CdMgSe4Zn2 (Pmm2) was studied in DFT (LDA), where its computed E_gap equals 1.00 eV.